Computed values

hexagonal Ta$_{2}$CN in P-62m, no. 189, 1 + 1 superlattice / r2SCAN / volume: 11.8 Å3/atom
InGaPAs in Pmm2, 1 + 1 superlattice / BLYP / volume: 26.6 Å3/atom